Computed values

With PBE+D3(BJ), we obtain for BiNbBr8 in C2/m (remark: doubtful) a CBM effective mass of 0.61 m₀. Calculations on Pb3SSeTe in P3m1 with r2SCAN meta-GGA yield a CBM effective mass of 0.16 m₀. With r2SCAN meta-GGA, we obtain for SnHfO2S in P4/mmm (under 6 GPa) a CBM effective mass of 0.13 m₀. Calculations on w-BN in P63mc (uniaxial strain ε = -1.2% along [1-100]) with revPBE yield a CBM effective mass of 0.42 m₀. With GLLB-SC, we obtain for InGa2N3 in P3m1 (+2% biaxial strain in the (0001) plane) a CBM effective mass of 0.12 m₀. Calculations on In2SbBr in Cm with PBE+D3(BJ) yield a CBM effective mass of 0.21 m₀. Calculations on ilmenite-type MgGeO3 in R-3 (at 2.5 GPa) with rSCAN yield a CBM effective mass of 0.36 m₀. With r2SCAN meta-GGA, we obtain for RbAuSe in Cmcm a CBM effective mass of 0.38 m₀. Calculations on a sheet of TlI (+0.5% biaxial strain in its plane) with r2SCAN meta-GGA yield a CBM effective mass of 0.27 m₀. With r2SCAN meta-GGA, we obtain for TaMnCoAl in F-43m a CBM effective mass of 1.03 m₀. With GLLB-SC, we obtain for Cd3Be3S5Se in P3m1 a CBM effective mass of 0.28 m₀. Calculations on CuScHfTiO6 in R3 with GGA-PBE (remark: doubtful) yield a CBM effective mass of 3.19 m₀. Calculations on KYHg2Cl8 in Cm with GGA-PBE yield a CBM effective mass of 0.85 m₀. With PBE+D4, we obtain for CdHgZn3Te5 in Cm a CBM effective mass of 0.05 m₀. With GGA-PBE, we obtain for Bi2Al4O9 in Pbam (+1% uniaxial strain along [010]) a CBM effective mass of 0.59 m₀. With LDA (VWN), we obtain for cubic SrSnO3 in Pm-3m a CBM effective mass of 0.20 m₀. With PW91, we obtain for BaHg2Si2S7 in Pc a CBM effective mass of 0.47 m₀. With r²SCAN+D3(BJ), we obtain for CdMgSn2O6 in R3 ((11-20) in-plane biaxial strain of +2.4%) a CBM effective mass of 0.24 m₀. With PBEsol+D3, we obtain for Mg3H4O5 in P-3m1 (+2.4% uniaxial strain along [1-100]) a CBM effective mass of 0.41 m₀. With GGA-PBEsol, we obtain for HfZr3S8 in Pmm2 a CBM effective mass of 0.24 m₀. Calculations on AlB5P6 in Cm with AM05 yield a CBM effective mass of 0.31 m₀. With PBE+rVV10L, we obtain for Ga4TeSe3 in P3m1 (uniaxial strain ε = -2.4% along [11-20]) (remark: doubtful) a CBM effective mass of 0.09 m₀. With GGA-PBE, we obtain for KAuO2 in Cmcm (remark: doubtful: the k-points may have missed a band edge, or a crossing of bands) a CBM effective mass of 1.25 m₀. With GLLB-SC, we obtain for InGaAl4P6 in C222 (-0.75% uniaxial strain along [010]) (remark: doubtful) a CBM effective mass of 0.36 m₀. Calculations on rhombohedral BaTiO3 in R3m ((0001) in-plane biaxial strain of +3%) with GLLB-SC yield a CBM effective mass of 2.33 m₀. Experiment gives unstrained BaTiO3 (phase not stated) an electron mass of 10 m_e (smallest effective mass, slightly oxygen-deficient). With DFT-LDA, we obtain for Cs2AgAlBr6 in Fm-3m a CBM effective mass of 0.20 m₀. Calculations on La2YAl3O9 in P-3m1 (+1.6% uniaxial strain along [11-20]) with r²SCAN+D3(BJ)-ATM yield a CBM effective mass of 0.53 m₀. Calculations on MgScGaO4 in R3m ((0001) in-plane biaxial strain of -1.5%) with r2SCAN meta-GGA yield a CBM effective mass of 0.44 m₀. With GGA-PBE, we obtain for CdZnTe2 in P-4m2 ((110) in-plane biaxial strain of -1.2%) a CBM effective mass of 0.08 m₀. With WC, we obtain for Cs2LiLuCl6 in R-3m a CBM effective mass of 1.34 m₀. With GFN1-xTB (tight binding), we obtain for WSSe in Cm (uniaxial strain ε = +1.5% along [010]) (remark: doubtful) a CBM effective mass of 0.86 m₀. Calculations on Sc4GaN5 in R-3m with DFT-LDA (remark: doubtful: the gap is so narrow that the bands may be inverted) yield a CBM effective mass of 0.29 m₀.